Simulation summary

At the MS2 level, ZrRuZnIn [F-43m] shows a near-Fermi-level density of states (DOS, window half-width ≈ 0.2 eV) of 0.843 states/eV per atom and an average v_F of 3.116 10⁵ m/s. According to OFR2, Nb2GaC MAX phase [P63/mmc] has a near-Fermi-level density of states (DOS, window half-width ≈ 0.2 eV) of 0.438 states/eV per atom. At the HSE level, TiAlSi [P3212] shows a near-Fermi-level density of states (DOS, window half-width ≈ 0.2 eV) of 0.470 states/eV per atom. According to WC, YCuNiGe2 [I-4m2] has a near-Fermi-level density of states (DOS, window half-width ≈ 0.2 eV) of 0.396 states/eV per atom. According to r²SCAN+D3(BJ), Sc3Ru2Al [P4/mmm] has a near-Fermi-level density of states (DOS, window half-width ≈ 0.2 eV) of 0.467 states/eV per atom. According to DFT-LDA, Zn2Al [P-3m1] (remark: doubtful: the k-mesh, or the interpolation on it, may be too coarse) has a near-Fermi-level density of states (DOS, window half-width ≈ 0.2 eV) of 0.218 states/eV per atom. According to r²SCAN+rVV10, V2Mn [I4/mmm] has a near-Fermi-level density of states (DOS, window half-width ≈ 0.2 eV) of 0.463 states/eV per atom and an average v_F of 5.152 10⁵ m/s. At the MS1 level, Ni2B [I4/mcm] shows a near-Fermi-level density of states (DOS, window half-width ≈ 0.2 eV) of 0.577 states/eV per atom. According to r²SCAN, ordered TiTa0.5Nb1.5 [Cmmm] (fixed Ti2TaMo3 cell) has a near-Fermi-level density of states (DOS, window half-width ≈ 0.2 eV) of 1.583 states/eV per atom. According to HSE, Pb7Sn3 [C2/m] (under biaxial strain of -2% in the (001) plane) has a near-Fermi-level density of states (DOS, window half-width ≈ 0.2 eV) of 0.457 states/eV per atom and a mean in-plane stress (negative in compression) of -1.203 GPa. At the r²SCAN level, Sc4Co [I4/m] (under biaxial strain of +1% in the (100) plane) shows a near-Fermi-level density of states (DOS, window half-width ≈ 0.2 eV) of 1.108 states/eV per atom, a strain-induced change in total energy of 0.889 meV per atom and a mean in-plane stress (negative in compression) of 0.672 GPa. According to r²SCAN, AuAl [P6/mmm] has a near-Fermi-level density of states (DOS, window half-width ≈ 0.2 eV) of 0.332 states/eV per atom. At the DFT-LDA level, Ta2NbRu [Fm-3m] shows a near-Fermi-level density of states (DOS, window half-width ≈ 0.2 eV) of 0.602 states/eV per atom and an average v_F of 5.201 10⁵ m/s. At the HSE level, SnSeTe [P-3m1] (fixed TiSeTe cell) shows a near-Fermi-level density of states (DOS, window half-width ≈ 0.2 eV) of 0.408 states/eV per atom. According to BEEF-vdW, Al3Ni2 [Immm] (+2% (100) biaxial strain, out-of-plane dimension fixed) has a near-Fermi-level density of states (DOS, window half-width ≈ 0.2 eV) of 0.453 states/eV per atom, a strain-induced change in total energy of 9.596 meV per atom and a mean in-plane stress (negative in compression) of 5.457 GPa. At the GGA-PBEsol level, TiCuCoAl [F-43m] (fixed TiIrCoAl cell) shows a near-Fermi-level density of states (DOS, window half-width ≈ 0.2 eV) of 0.912 states/eV per atom, an average v_F of 2.429 10⁵ m/s and a largest atomic spin magnetic moment of 0.000 μB.